First-principles data

crystal & symmetry & case & method & remark & E$_{form}$ [eV per atom] & observed \\
\hline
CsOsNO$_3$ & Pnma & - & DFT-r2SCAN & - & -1.08 & - \\
CaAgAs & P$\bar{6}$2m & - & DFT-r2SCAN & - & -0.90 & - \\
Zr2TaTe6 & C2/m & sheet, 1 layer & rev-vdW-DF2 & - & -0.58 & - \\
PdNiIn$_3$ & P$\bar{3}$m1 & - & MACE-MPA-0 (machine-learned potential) & - & -0.31 & - \\
AgAuAs$_2$O$_4$ & Pm & - & r2SCAN+D3(BJ) & - & -0.74 & - \\
Sn5PbSe8 & C2/m & - & DFT (LDA) & doubtful: it includes the strain energy of another functional's geometry & -0.30 & - \\
Mg$_2$NiBr$_6$ & C2/m & - & r2SCAN+D3(BJ) & - & -1.55 & - \\
Hf$_8$Co$_4$SnSb$_3$ & Cm & - & DFT-HSE06 & doubtful: it includes the strain energy of another functional's geometry & -0.38 & - \\
UHg$_2$ & P6/mmm & - & DFT (LDA) & doubtful: it includes the strain energy of another functional's geometry & 0.11 & formation enthalpy = -3.9 kcal/mol \\
Ta3V3Pt2 & R32 & - & DFT-PBEsol & - & -0.41 & - \\
MnGa12 & Im-3 & - & MACE-MPA-0 (machine-learned potential) & - & -0.05 & - \\
Sc$_2$In$_4$TeS$_7$ & Pm & - & PET-OMAD-S (machine-learned potential) & doubtful: it includes the strain energy of another functional's geometry & -0.91 & - \\